First-principles data

We ran r²SCAN on cleavage along a (001) plane doped with Mn at Mo sites in MoSi2 (molybdenum disilicide) (#139) (C11b structure with 2.44 Mn atoms per nm² (equivalently 1 per 4 2D primitive cells), neutral cell, separation between planes 1.33 Å apart, both cleavage faces terminated by Si) (remark: not checked against measurements) and found that its W_sep(with Mn) − W_sep(pure) per Mn atom for rigid cleavage is -0.55 eV, its maximum traction under rigid separation is 34.2 GPa and its relative change in cohesive strength (peak traction) vs. the pure crystal is -3.3 %.